First-principles data

According to rev-vdW-DF2//r²SCAN+rVV10, the etch step (*O)2(*SiCl)SiCl + HCl(g) → (*O)2SiCl2 + *SiHCl (HCl breaking the Si-Si dimer bond; O inserted in two of its back bonds) on Si(100)-(2×1), with one Cl on each dimer atom (1.18 nm² cell) (remark: not checked against measurements) has a reactant adsorption energy before reaction (negative means binding) of -0.13 eV and a product energy with respect to the separated reactants of -0.64 eV.

According to ωB97M-V//ωB97X-D3(BJ), the gas-phase dissociative ionization e⁻ + SiMe3(iPr) → SiMe3⁺ + iPr + 2 e⁻ (remark: not checked against measurements) has a thermodynamic threshold (T = 0 K) of 9.73 eV.

According to PBE0-D3(BJ) on r²SCAN+rVV10 geometries, the reaction Si-O + HF → Si-F + H-O of one molecule with one Si-O bond in organosilica glass (SiCOH) with equimolar CH3 and Si (model composition Si22C22O33H66) (representative scissile bond of 1.62 Å, attacked Si center bearing 3 O and 1 C, departing O 2-fold coordinated by Si with a bond angle of 150°) (remark: the glass is a bond-switching model) has a computed gamma-point energy gap of the simulation cell before exposure to the molecule of 7.60 eV, a computed Γ-point electronic gap of the cell in the initial state (molecule in place, not yet reacted) of 7.67 eV, a computed E_LUMO − E_HOMO at Γ for the TS cell of 7.66 eV and a computed HOMO–LUMO gap of the product cell at Γ of 7.55 eV.

According to rev-vdW-DF2//r²SCAN+rVV10, the removal of one surface atom as CuF2(g) on initially bare Cu(111), after adsorbing 27.3 F per nm² (0.66 nm² cell) (remark: not checked against measurements; a rebuilt layer, which a real surface needn't reach; an upper bound; its electronic state is in doubt) has a removal energy at the easiest site found, with any ligands taken from the surface of 2.62 eV.